Computed values

reaction Ni(tmeda)Cl2* + H* → Ni(tmeda)Cl* + HCl* on Al/Ni-terminated NiAl(110) precovered with 11.0 H per nm², 1.64 nm² cell, tmeda: tetramethylethylenediamine | rev-vdW-DF2 | dTS(Ni-Cl), breaking bond: 3.48 Å | transition-state Cl–H distance for the bond being formed: 1.75 Å | imaginary frequency of the transition state (magnitude, rigid slab): 343 1/cm | net Bader charge of the adsorbate at the transition state: -0.49 e | E_ZPE(TS) − E_ZPE(IS): -0.06 eV
trigonal V2N (P-31m, trigonal), Sn diffusion via vacancies, at a V lattice site with a paired V vacancy, rich limits bounded by the pure elements or by spontaneously forming vacancies, no competing compounds included | RPBE on r2SCAN geometries (remark: the same calculation in r2SCAN missed its lab check; diffusion in real samples may be far faster) | Q with thermal equilibrium vacancies (V-rich limit): 4.60 eV | Q with thermal equilibrium vacancies (N-rich limit): 3.33 eV
diamond-cubic Ge (Fd-3m, cubic), C-Bi pair (C(Ge)–Bi(Ge)), net spin moment: 1 μB for charge 0, 0 μB for charge -1 | DFT (r2SCAN) (remark: one charge would lose its carrier to a band; this method missed its lab check) | acceptor level (-1/0) above Ev: 0.45 eV | acceptor level (-1/0) below Ec: -0.01 eV
O-precovered Ru(0001) (0.25 ML, hcp sites, 2×2), O atom (bonded to C and Hf, and to Ru of the surface) of intact adsorbed Hf(MeCp)2Me(OMe), adsorbed at an areal density of 0.57/nm² | r2SCAN on r2SCAN+rVV10 geometries (remark: at best metastable, as a reacted form is lower) | O Bader charge (ground state): -1.16 e | Bader charge on core-ionised O, counting the hole's positive charge: -0.73 e | change in adsorbate Bader electron population from the ground state to the core-hole state (overestimates electron transfer): 0.48
a-SiO2 with F (reconstructed), one impact of a neutral 25 eV Xe atom, incident at 90° to the surface plane, undeflected path 0.56 Å from F and 0.92 Å from Si, respectively 1.4 and 2.3 Å beneath the highest host atom, depth positive below that atom, target temperature 0 K | r2SCAN molecular dynamics (remark: one trajectory, not a mean; a learned potential made the glass) | projectile nearest-neighbour distance after 1.3 fs: 3.60 Å | projectile nearest-neighbour distance after 11.6 fs: 2.98 Å | projectile nearest-neighbour distance after 22.4 fs: 2.39 Å | projectile nearest-neighbour distance after 33.9 fs: 2.05 Å | projectile nearest-neighbour distance after 47.1 fs: 2.29 Å | projectile nearest-neighbour distance after 63.3 fs: 2.14 Å
o-Hf0.5Zr0.5O2(100) on a-SiO2, O atom (bonded to 1 H at 0.98 Å, 1 Si at 1.82 Å and 1 Hf at 2.20 Å; bonded to the added H; 0.6 Å into the amorphous SiO2 from the interface) at an O vacancy with added H (charge +3; 1.4 Å into the amorphous SiO2 from the interface) in a stack | PBEsol ΔSCF on HSE06 geometries (remark: atoms' shifts narrowly missed their lab check; one small model of the interface; the alloy is an ordered stand-in; includes a wider rearrangement of the stack; atoms move off their sites; the passivant doesn't stay bonded at the defect; includes this model's interface dipole) | ΔBE O 1s vs. the mean reference line in pristine orthorhombic Hf0.5Zr0.5O2: 2.42 eV | initial-state term of the O 1s binding-energy shift relative to the average line in the orthorhombic Hf0.5Zr0.5O2 without the defect: 1.33 eV | final-state relaxation contribution to the O 1s binding energy shift relative to the average for atoms inside pristine orthorhombic Hf0.5Zr0.5O2: 1.09 eV
Si dangling bond (backed by one Ge, one O and one Si) with As in place of the Si near the interface of HfO2/SiO2 on Si0.5Ge0.5(001) strained to Si, d = 0.6 Å into Si0.5Ge0.5, measured from interface 1 (SiO2 on the upper (001) face of Si0.5Ge0.5) | hybrid DFT (HSE06) (remark: one site in one model; this method missed its lab check) | Fermi-contact term A_iso for As-75, atom of highest spin density, q = -1: 13.6 MHz
Ge vacancy near the SiO2/Si0.75Ge0.25(110) interface (Si0.75Ge0.25 strained to Si), at a depth of 6.8 Å in the Si0.75Ge0.25 from interface 1, with 1 Ge + 3 Si as nearest neighbors | DFT (r2SCAN) (remark: one site in one model; a nearby site is lower; a lower state of another sort isn't counted; the same calculation in HSE06 missed its lab check) | U_eff (q = -1): 0.06 eV
Y at the [1-10] Σ19 (116) symmetric tilt grain boundary in bcc Mo, one impurity atom per 0.61 nm² | DFT (PBEsol) (remark: the same calculation in r2SCAN missed its lab check) | energy change on moving the solute from a substitutional site in bulk Mo to the most stable segregation site: -2.64 eV
gaseous La(OH)(OEt), name: ethoxo(hydroxo)lanthanum | ωB97M-V//ωB97X-D3(BJ) (remark: not checked against measurements) | adiabatic ionization potential: 4.76 eV
amorphous ternary oxide containing gallium and zinc in a mole ratio of 2 to 1, Zn atom (bonded to 4 O; to 5 O without the defect; 2.71 Å from the defect) at an O vacancy (charge +2; the missing O was bonded to 2 Ga and 2 Zn; nearest metals Ga at 2.1 Å, Ga at 2.3 Å, Zn at 2.4 Å, Zn at 2.7 Å and Ga at 3.6 Å) | DFT (r2SCAN) (remark: such values missed their lab check; a learned potential made the glass) | C_Q(⁶⁷Zn): 20.3 MHz | η (EFG): 0.25
hexagonal La2O3 (P-3m1), N on O's site next to Si on La's site, charge 0, at a 4-fold site of O, C1 but nearly Cs symmetry | HSE06 at r2SCAN's lattice | average Si–O bond length over 3 bonds to the defect Si: 1.682 Å | N-Si bond distance at the defect site: 1.707 Å
decomposition of surface-bound H2O to surface-bound OH and H on Rh(111) with 11.9 coadsorbed F atoms per nm², cell cross-section 1.01 nm^2 | harmonic transition-state theory on r2SCAN+rVV10//rev-vdW-DF2 (remark: the same calculation in rev-vdW-DF2 missed its lab check on clean surfaces' barriers; the slab's lower magnetic state isn't used) | log10(kf/s⁻¹) at 200 °C: -13.0 | log10(kf/s⁻¹) at 300 °C: -8.3 | log10(kf/s⁻¹) at 400 °C: -5.1 | log10(k_rev/s⁻¹) at 300 °C, per site at unit coverages: 8.8 | common logarithm of the reaction probability per surface collision from the gas phase at 300 °C, layer blocking not included: -10.8
gas-phase reaction CoF2 + NH3 → CoF(NH2) + HF | CCSD(T)//PBE0-D3(BJ) (remark: not checked against measurements; the program warned about an electronic state) | reaction enthalpy change, ΔH_rxn (298 K): 56.4 kJ mol⁻¹
amorphous In-Zn oxide (In:Zn = 1:5), O atom (neighbours Zn at 1.93 Å (which has 4 O), Zn at 2.04 Å (4 O), Zn at 2.07 Å (4 O), In at 2.18 Å (5 O)), defect-free, quenched sample 3 | DFT (r2SCAN) (remark: not checked against measurements; a learned potential made the glass) | initial-state contribution to the O 1s binding energy shift from the average over O atoms in the defect-free film: -0.34 eV
Al vacancy near the interface of SiO2 on the polar faces of Al0.25Ga0.75N, 5.9 Å into the Al0.25Ga0.75N from interface 1, the metal face, (0001), of Al0.25Ga0.75N against SiO2, site bonded to 4 N | hybrid DFT (HSE06) (remark: one site in one model; the defect moves or rebonds away from this site) | total spin magnetization in charge state +3: 0.00 Bohr magnetons | shortest N-N distance across the vacancy in charge state +3: 1.27 Å